Computed values

1. BaSi₇P₁₀ in P1: hybrid DFT (HSE06) calculated energy band gap 1.38 eV